| compound | symmetry | system | method | remark | result |
|---|---|---|---|---|---|
| O6 Re2 Sb1 | C2/c, monoclinic | r²SCAN geometry, b < c < a setting | r2SCAN + SOC + Boltzmann transport with a constant mean free path | the same calculation in r2SCAN missed its lab check; so anisotropic that a polycrystal's value can lie far from the mean | single-band carrier concentration at 295 K from the absolute value of the mean R_H 1.25 ×10²² cm⁻³; Hall mobility per nm of mean free path at 295 K 1.61 cm²/Vs |
| *CH₃CH₂CH₃ → *CH₃CH₂CH₂ + *H over Rh(111) | - | - | r2SCAN+rVV10//rev-vdW-DF2 | the same calculation in rev-vdW-DF2 missed its lab check; the slab's lower magnetic state isn't used | activation energy (E_a) relative to the adsorbed reactant state 0.60 eV; transition-state energy relative to the gas-phase reactant 0.02 eV |
| Al₂O₃ on the As-terminated (001) face of GaAs | - | Al atom (bonded to 3 O at 1.80 to 1.83 Å and 1 As at 2.41 Å; 1.3 Å into the amorphous Al2O3 from the interface) in a stack | HSE06 hybrid DFT | one small model of the interface | IAO-derived net atomic charge q(Al) in the ground state 1.10 e |
| V–Ir pair (neutral atoms, isolated) | - | most stable electronic state found, E = 0 for the dissociated atoms | scalar-relativistic LDA | not checked against measurements; lacks spin-orbit coupling, which matters here | interaction energy ΔE_int at 1.6 Å -2.984 eV; interaction energy ΔE_int at 1.8 Å -6.392 eV |
| Ir(111) + 1.0 Cl nm⁻² (terrace) | - | etch step *IrCl3 + *Cl → IrCl4(g) (the Ir is an adatom, and takes Cl from the terrace), 1.02 nm² surface cell | RPBE//r2SCAN+rVV10 | not checked against measurements; the open-shell product is less sure | overall energy barrier, desorption included (largest energy rise from any state to any later state) 2.68 eV |
| the fcc Cu(111) / AlAu2-terminated P21/m AuAl(101) junction | - | listed from the bottom up, matched at 11:2 surface cells, strained by up to 2.1%, each crystal's close-packed rows turned from the last one's by 7° | PBEsol + SOC + Landauer transport | the same calculation in r2SCAN missed its lab check on sharp joins of pure metals; an idealized interface | ASR (area-specific resistance) 0.940 fΩ m²; mean electron reflectivity seen from the lower Cu 60.3 %; average reflection probability of electrons arriving from the overlying AuAl 22.9 %; Landauer conductance per unit area 0.4428 ×10¹⁵ S/m² |
| Cu2O(100) with 5.6 bridging OH per nm² (a model of copper's native oxide), carrying the product of RuCp2 → C10H9Ru* + H* (by C-H scission, and then H2O leaves to the gas, taking the surface's OH with it) | - | reaction Ru(C5H5)(C5H4)* + H2 → RuH(C5H4)* + CpH, 1.43 nm² slab cell, gas phase at 10 Pa | transition-state theory on r2SCAN+rVV10 | not checked against measurements; the precursor's own reaction is doubtful | base-10 logarithm of the product desorption rate constant in s⁻¹ at 250 °C 7.3; log10 of the reaction probability at 250 °C -21.2 |
| aqueous-phase HSO₃⁻ | - | singlet, protonated at O; ligand, in any protonation state: sulfite | ωB97M-V/SMD//B3LYP-D4 with no outer waters | - | HOMO level -8.952 eV; LUMO energy (may be a diffuse state) 1.241 eV; solvation energy from a continuum solvent model -289.7 kJ mol⁻¹; μ (center-of-mass origin) 4.42 D |
| unsupported 6-cation-layer Hf₀.₅Zr₀.₅O₂ (001) slab cleaved from the monoclinic P21/c phase | - | layered Hf/Zr ordering, 2 adsorbed HF per face, 27 Å² surface cell | LDA on r2SCAN+rVV10 geometries | not checked against measurements | surface energy (mean of both faces, relative to the crystal and free HF at 0 K) -0.87 J m⁻²; relative energy (references: bulk monoclinic P21/c and free HF, 0 K) -241.6 meV per cation; E(parent bulk) − E(monoclinic P21/c bulk) 0.3 meV per cation; total-energy change on adsorption per HF added to the pristine slab (negative if stabilizing) -2.308 eV |
| clean copper (111) versus OH-terminated amorphous SiO₂ (4.1 OH/nm²) | - | initial uptake of (diisopropylamino)silane after the inhibitor butanethiol (100 Pa; a layer with a one-molecule gap in each cell wherever it stays), precursor gas at 10 Pa | transition-state theory on r2SCAN+rVV10 (no better than guessing on published processes) | this method missed its lab check on sticking probabilities; first steps on ideal surfaces, not a film's selectivity; one patch of a glass that a learned potential made; the reference surface relaxed to a lower form; the slab has a lower form; this approach missed its lab check on selectivity; uptake on Cu(111) may be too high | log10 uptake rate on Cu(111) minus log10 uptake rate on SiO₂ at 150 °C -19.7; log10 uptake rate on Cu(111) minus log10 uptake rate on SiO₂ at 250 °C -16.6 |
| free-standing (201) slab of antipolar orthorhombic (Pbca) ZrO₂ with 3 cation layers | - | bare slab, Miller indices for a 10.1 × 5.3 × 5.1 Å cell | LDA on r2SCAN+rVV10 geometries | not checked against measurements; the film left that phase as it relaxed, and what it became depends on the search | surface excess energy per unit area relative to the parent crystal, averaged over both sides 1.550 J m⁻²; total energy relative to the bulk m-phase (P21/c) 1240.9 meV per cation; absolute difference in E_vac between the top and bottom surfaces 0.00 eV |
| Al5 Mo1 | R-3c, rhombohedral | exchange of a host Al atom with a neighboring Al vacancy, Al(12c) → Al(18e), jump distance 2.76 Å, fractional jump vector (0.32, 0.33, -0.09) | r2SCAN meta-GGA | not checked against measurements | migration energy E_m 0.96 eV; reverse barrier height E_b(reverse) 0.75 eV |
| GaN(10-10) surface without adsorbates | - | reaction NH3(g) → NH2* + H* (dissociative adsorption; NH2 goes to the Ga atom and H to the N atom) at two bonded surface atoms (bare Ga and bare N), 1.32 nm² surface cell | ωB97M-V//r2SCAN+rVV10 | r2SCAN+rVV10 missed its lab check on barriers | E_a (relative to the adsorbed state) 0.93 eV; TS energy vs. separated reactants -0.69 eV |
| the reactant complex of the gas-phase reaction Hf(CH3)2Cp2 + Si(OH)(CH3)(OSiH3)2 → Hf(OSi(CH3)(OSiH3)2)(CH3)Cp2 + CH4 | - | singlet; second reactant: a molecular model of a silanol beside a methyl; surface modeled: a low-k organosilicate | ωB97X-D3(BJ) | - | S_rel (298 K, 1 bar, separated reactants as zero) -195.2 J/(mol K); Σq_Hirshfeld (atoms of reactant 1) 0.04 e |
| clean W(110) surface | - | reaction C7H5O* + H2 → benzaldehyde + H* at a full inhibitor layer of benzaldehyde (bound by benzaldehyde → C7H5O* + ½ H2; 2.0 per nm²), 1.48 nm² slab cell, gas phase at 10 Pa | transition-state theory on rev-vdW-DF2//r2SCAN+rVV10 | r2SCAN+rVV10 missed its lab check on layers' densities and losses; a lower path may exist; with estimated vibrations | log10 k_fwd (k_fwd in s⁻¹, adsorbed reactant) at 250 °C 4.9 |
| C₂H₂ + O → CHC + OH reaction with all species adsorbed on Ru(0001) | - | - | harmonic transition-state theory on RPBE//rev-vdW-DF2 | - | 200 °C forward rate constant per site at unit coverages, log10(k/s⁻¹) -4.8; 300 °C forward rate constant per site at unit coverages, log10(k/s⁻¹) -1.6; 400 °C forward rate constant per site at unit coverages, log10(k/s⁻¹) 0.6; log₁₀(k_−1/s⁻¹), reverse step, per site with θ = 1 for each reacting adsorbate, T = 300 °C 3.6 |
| isolated Co adatom on single-layer WS₂ | - | - | GGA-PBEsol | the same calculation in r2SCAN+rVV10 missed its lab check on metal adatoms | energy of adsorption from the free atom (negative for stable adsorption) -3.166 eV |
| B31 NiSi | - | diffusion of Ni-site Co via Ni vacancies, path: the lowest for long-range travel along one line | r2SCAN meta-GGA | a rival form or path lies close; not checked against measurements | minimum eigenvalue of ΔP_ij = P_ij(saddle) − ⟨P_ij(ground state)⟩, averaged over orientations, P being the elastic dipole tensor (positive for expansion) -1.5 eV; ΔP_2 (ΔP_1 ≤ ΔP_2 ≤ ΔP_3), principal values of the saddle-point elastic dipole minus the orientation-averaged ground-state dipole, positive = expansive 2.1 eV; maximum eigenvalue of the elastic dipole difference P_saddle − ⟨P_gs⟩, with ⟨ ⟩ the average over orientations (positive = expansive) 12.3 eV |
| amorphous In-Zn mixed oxide with a molar In-to-Zn ratio of 1:3 | - | O atom (bonded to 4 Zn; 3.85 Å from the defect) at interstitial H (charge +1; as a hydroxyl; nearest metals Zn at 2.3 Å, In at 2.7 Å, Zn at 2.7 Å, Zn at 2.8 Å and In at 2.8 Å) | r2SCAN meta-GGA | such values missed their lab check; a learned potential made the glass; the sign means little, as η is near 1 | ¹⁷O QCC (C_Q) 2.06 MHz; η (EFG) 0.95 |
| hydroxylated (101) face of α-cristobalite SiO₂ with 4.9 OH nm⁻² present as single silanols | - | band of the Si-O stretch of O bonded to Hf and Si (mixed with the motion of the slab's own bonds; one mode per cell) at the reacting site after the step O-H* + Hf(MeCp)2Me(OMe) → O-Hf(MeCp)2(OMe)* + CH4, cell area 1.6 nm² | GGA-PBEsol | such values missed their lab check in r2SCAN+rVV10; the product may have lower forms | ω_harm 1009 cm^-1 |
| reaction TeO₂F(g) + e⁻ → TeOF⁺(g) + O(g) + 2e⁻ | - | - | B2GP-PLYP-D3(BJ)//ωB97X-D3(BJ) | not checked against measurements | thermodynamic threshold energy at 0 K 11.65 eV |
| a-InGaZnO₄ cooled at a rate of 270 × 10¹² K/s | - | O atom (neighbours Ga at 1.87 Å (which has 4 O), In at 2.07 Å (5 O), In at 2.14 Å (5 O); 2.31 Å from the defect) at an O vacancy holding one H (charge +1; as H on metal; the missing O was bonded to 2 In and 1 Ga; nearest metals Ga at 1.9 Å, In at 2.1 Å, In at 2.5 Å, Ga at 3.5 Å and In at 3.5 Å) | LAK on r2SCAN geometries | such values missed their lab check; a learned potential made the glass | ¹⁷O QCC (C_Q) 4.78 MHz; η (EFG) 0.22 |
| wurtzite-structure GaN with 8.33% of its cation sites occupied by Yb | - | unstressed, disorder represented by a single Ga₄₄Yb₄N₄₈ quasirandom cell | HSE06 hybrid DFT | this method missed its lab check; 4f levels left out | calculated VBM–CBM gap (counting any defect levels) 3.19 eV |
| N–Nb pair (neutral atoms, isolated) | - | lowest electronic state found, unrestricted calculation | scalar-relativistic LDA | unlike r2SCAN's | N↑ − N↓ at 0.5 Å separation 0.00; N↑ − N↓ at 0.8 Å separation 2; N↑ − N↓ at 0.9 Å separation 2; N↑ − N↓ at 1 Å separation 2 |